near-interface O interstitial in the o-Hf<sub>0.5</sub>Zr<sub>0.5</sub>O<sub>2</sub>(100)/a-SiO<sub>2</sub> stack (0.1 Å into the orthorhombic Hf0.5Zr0.5O2 from interface 1, bonded to 2 Hf + 1 Zr at charge +1, bonded to 1 Hf + 1 Si + 1 Zr at charge -2) was studied in TASK (remark: one site in one model; a metastable level in HSE06; the defect moves or rebonds away from this site; the same calculation in HSE06 missed its lab check), where its trap level E<sub>t</sub>(0/-1) referenced to E<sub>V</sub> of orthorhombic Hf<sub>0.5</sub>Zr<sub>0.5</sub>O<sub>2</sub> equals 1.71 eV and its trap level E<sub>t</sub>(-1/-2) referenced to E<sub>V</sub> of orthorhombic Hf<sub>0.5</sub>Zr<sub>0.5</sub>O<sub>2</sub> equals 0.57 eV. a single oxygen vacancy near the interface between (100)-oriented orthorhombic Hf<sub>0.5</sub>Zr<sub>0.5</sub>O<sub>2</sub> and the amorphous Al<sub>2</sub>O<sub>3</sub> beneath it (5.9 Å into the orthorhombic Hf0.5Zr0.5O2 from interface 1, at a site bonded to 1 Hf + 2 Zr) was studied in HISS (remark: one site in one model; a metastable level in HSE06; the defect moves or rebonds away from this site; the same calculation in HSE06 missed its lab check), where its trap level E<sub>t</sub>(+2/+1) referenced to E<sub>V</sub> of orthorhombic Hf<sub>0.5</sub>Zr<sub>0.5</sub>O<sub>2</sub> equals 5.49 eV.